DFT results

Calculations on CoRu7 in Fm-3m with r²SCAN+rVV10 yield a density of states within about 0.2 eV of the Fermi level of 0.967 states/eV per atom.